Computed values

Crystal	System	Method	Remark	Result
(101) face of α-cristobalite (SiO2) bearing 4.9 single silanols (≡Si–OH) per square nanometre	reaction In-O-H* + ZnEt2 → In-O-ZnEt* + C2H6 (next cycle's ligand exchange; following O-H* + InMe3 → O-InMe2* + CH4 and then O-InMe2* + H2O → O-InMe(OH)* + CH4 and then O-InMe(OH)* + H2O → O-In(OH)2* + CH4; the grafted In is bonded to one O and one OH of the surface), lateral cell size 1.63 nm²	HSE06-D3(BJ)//r2SCAN+rVV10	not checked against measurements; the starting surface has a lower form	adsorption energy before reaction (negative if bound) -0.76 eV
clean InP(111)A-(2×2) surface	reaction CCl4(g) → CCl3* + Cl* (dissociative adsorption; CCl3 goes to the P atom and Cl to the In atom) at two bonded surface atoms (bare In and bare P), lateral cell area of 1.80 nm²	HSE06-D3(BJ)//r2SCAN+rVV10	not checked against measurements	adsorption energy before reaction (negative if bound) -0.56 eV; reaction energy (from the separated reactants to the product) -1.22 eV
stepped 4H-SiC(0001) surface with bilayer steps, H-terminated except at the reaction site	reaction GeH4(g) → GeH3* + H* (dissociative adsorption) at two neighbouring atoms of a step's edge (bare C and bare C), lateral cell area of 2.62 nm²	RPBE//r2SCAN+rVV10	not checked against measurements	adsorption energy before reaction (negative if bound) 0.13 eV; reaction energy (from the separated reactants to the product) -2.89 eV
adsorbate-free GaP(110)	etch step *PH + HF(g) → F (on 1 Ga) + *PH-H (HF splitting its H-F bond; once the site has reacted with 1 HF), A = 1.25 nm² per surface cell	r2SCAN+rVV10	not checked against measurements	adsorption energy before reaction (negative if bound) -1.07 eV; reaction energy (from the separated reactants to the product) -0.04 eV
GaF3(01-12) at its fivefold site	ligand transfer F* + SiCl3(CH3) → Cl* + SiFCl2(CH3), which hands Cl to a top Ga atom (originally bonded to 5 F), 2.01 nm² cell	HSE06-D3(BJ)//r2SCAN+rVV10	not checked against measurements	adsorption energy before reaction (negative if bound) -0.80 eV; reaction energy (from the separated reactants to the adsorbed products, before desorption) -1.25 eV
hydroxylated β-Ga2O3(010) with 5.8 terminal and 5.8 bridging OH/nm²	reaction O-H* + GaMe2(OiPr) → O-GaMe(OiPr)* + CH4 (first ligand exchange), lateral cell area of 1.37 nm²	rev-vdW-DF2//r2SCAN+rVV10	not checked against measurements	adsorption energy before reaction (negative if bound) -1.61 eV; reaction energy (from the separated reactants to the separated products, at the best site found) -2.38 eV
aminated monoclinic HfO2(001), with 3.8 bridging NH2 and 3.8 bridging OH per nm²	reaction N-H* + ZnEt2 → N-ZnEt* + C2H6 (first ligand exchange), lateral cell size 1.06 nm²	HSE06-D3(BJ)//r2SCAN+rVV10	not checked against measurements	adsorption energy before reaction (negative if bound) -1.18 eV; reaction energy (from the separated reactants to the separated products) -1.08 eV; reaction energy (from the separated reactants to the separated products, at the best site found) -1.23 eV; reaction energy (from the separated reactants to the adsorbed products, before desorption) -1.26 eV; desorption energy of the gaseous product 0.18 eV
(110) surface of germanium with every outermost atom terminated by a single hydrogen atom	etch step (*Ge)(*GeH)GeCl2 + HCl(g) → (*Ge)GeCl3 + *GeH2 (HCl breaking the Ge-Ge chain bond; once the site has reacted with 1 HCl), 1.36 nm² slab model	rev-vdW-DF2//r2SCAN+rVV10	not checked against measurements	adsorption energy before reaction (negative if bound) -0.30 eV; reaction energy (from the separated reactants to the product, at the best site found) 0.66 eV
CuCl(110)	ligand transfer Cl* + CH3COOH → CH3COO* + HCl, which hands CH3COO to a top Cu atom (originally bonded to 3 Cl), 1.60 nm² cell	rev-vdW-DF2//r2SCAN+rVV10	not checked against measurements; the whole slab distorted, so it may not be the real surface	adsorption energy before reaction (negative if bound) -0.63 eV; reaction energy (from the separated reactants to the separated products, in the surface's lowest form found) 0.52 eV
(2×1) oxygen-covered W(110) surface at half-monolayer coverage in threefold sites	reaction AlMe3 → AlMe2* + Me* (dissociative adsorption), lateral cell area of 1.13 nm²	rev-vdW-DF2//r2SCAN+rVV10	not checked against measurements; a more strongly bound state lies off this path	adsorption energy before reaction (negative if bound) -0.90 eV
clean (10-10) surface of GaN	reaction AlCl3(g) → AlCl2* + Cl* (dissociative adsorption; AlCl2 goes to the N atom and Cl to the Ga atom) at two top atoms that face each other across a trough (bare Ga and bare N), lateral cell area of 1.32 nm²	r2SCAN+rVV10	not checked against measurements	adsorption energy before reaction (negative if bound) -3.42 eV; reaction energy (from the separated reactants to the product) -3.27 eV
pristine AlN(11-20)	reaction N2H4(g) → N2H3* + H* (dissociative adsorption; N2H3 goes to the Al atom and H to the N atom) at two bonded surface atoms (bare Al and bare N), lateral cell size 1.07 nm²	RPBE//r2SCAN+rVV10	not checked against measurements	adsorption energy before reaction (negative if bound) -1.53 eV; reaction energy (from the separated reactants to the product) -1.17 eV; reaction energy (from the separated reactants to the product, at the best site found) -1.51 eV
β-ZrF4(100) with one extra ZrF4 unit	ligand transfer F* + TiCl4 → Cl* + TiFCl3, which hands Cl to the added Zr atom (originally bonded to 6 F; already with 2 Cl in place of as many F), A = 1.54 nm² per surface cell	RPBE//r2SCAN+rVV10	not checked against measurements	adsorption energy before reaction (negative if bound) 1.05 eV; reaction energy (from the separated reactants to the adsorbed products, before desorption) 0.93 eV
β-Si3N4(0001) functionalized with 6.0 NH2 and 6.0 NH per square nanometer	reaction N-H* + SiHMe3 → N-SiMe3* + H2 (first ligand exchange), lateral cell size 1.50 nm²	HSE06-D3(BJ)//r2SCAN+rVV10 with a ωB97M-V cluster correction	not checked against measurements	adsorption energy before reaction (negative if bound) -0.40 eV; reaction energy (from the separated reactants to the separated products) -0.84 eV; reaction energy (from the separated reactants to the adsorbed products, before desorption) -0.88 eV; desorption energy of the gaseous product 0.04 eV
bare Si(100)-p(2×2) with buckled dimers	reaction TaCl5 → TaCl4* + Cl* (dissociative adsorption), lateral cell size 1.18 nm²	r2SCAN+rVV10	not checked against measurements	adsorption energy before reaction (negative if bound) -1.30 eV; reaction energy (from the separated reactants to the product) -2.41 eV; reaction energy (from the separated reactants to the product, at the best site found) -2.46 eV
bare α-Al2O3(1-102) slab	etch step CH2F2(g) → CH2F (on 1 Al and 1 O) + F (on 1 Al) (CH2F2 breaking its C-F bond), 1.22 nm² slab model	r2SCAN+rVV10	not checked against measurements	adsorption energy before reaction (negative if bound) -0.99 eV; reaction energy (from the separated reactants to the product) -2.04 eV